With PBEsol ΔSCF on r²SCAN+rVV10 geometries, we obtain for a surface Ru atom (bonded to H and 9 Ru; 1.2 Å below the adsorbate-free surface's top heavy atom) beside intact adsorbed Pt(MeCp)Me3 on Ru(0001) with one hcp-bound O atom per four top-layer Ru atoms (2×2 periodicity) (surface coverage 0.99 nm⁻²) (remark: its lab check passed, but had no case like this; partly dissociated, with a bond stretched by over 18%) a Ru 3d5/2 binding energy (referenced to the Fermi level, calibrated to one measured line) of 279.66 eV and a Ru 3d5/2 binding energy shift relative to the substrate peak of -0.34 eV.

With PBEsol ΔSCF on r²SCAN+rVV10 geometries, we obtain for a Ru atom (in a molecule with no bond to the surface; bonded to 10 C) of intact adsorbed RuCp2 on hydroxylated α-Al2O3(0001), with 15.3 bridging OH per nm² (coverage 0.73 per nm²) (remark: its lab check passed, but had no case like this; its calibration, in a metal, may not carry over; less sure for a transition metal in a compound) a binding energy E$_b$ of the ruthenium 3d5/2 level with respect to the vacuum level of the surface without adsorbates (calibrated to one measured line) of 284.85 eV.

Calculations on a surface Ru atom (bonded to 6 Al and 4 Ru, and to Mg of the adsorbate; level with the adsorbate-free surface's top heavy atom; one of 2 alike) beside intact adsorbed MgCp2 on bare RuAl(110) (coverage 1.00 per nm²) with PBEsol ΔSCF on r²SCAN+rVV10 geometries (remark: its lab check passed, but had no case like this; partly dissociated, with a bond stretched by over 18%; its calibration, in a metal, may not carry over; at best metastable, as a reacted form is lower) yield a Ru 3d5/2 binding energy (referenced to the Fermi level, calibrated to one measured line) of 278.57 eV.

With r²SCAN ΔSCF on r²SCAN+rVV10 geometries, we obtain for a Ru atom (in O2Ru; bonded to 2 O, and to 2 Ti of the surface) of reacted RuO4 (split into ORu (on Ti) and 3 × O (on Ti)) on bare Ti(0001) surface (surface coverage 0.84 nm⁻²) (remark: its lab check passed, but had no case like this; its calibration, in a metal, may not carry over; other products may be lower; less sure for a transition metal in a compound) a Ru 3d5/2 binding energy (referenced to the Fermi level, calibrated to one measured line) of 279.03 eV.

With r²SCAN ΔSCF on r²SCAN+rVV10 geometries, we obtain for a Ru atom (in O3Ru; bonded to 3 O, and to Al of the surface) of reacted RuO4 (split into O3Ru (on Al) and O (on Al)) on bare Al(111) surface (surface coverage 0.91 nm⁻²) (remark: its lab check passed, but had no case like this; its calibration, in a metal, may not carry over; other products may be lower; less sure for a transition metal in a compound) a Ru 3d5/2 binding energy (referenced to the Fermi level, calibrated to one measured line) of 280.53 eV.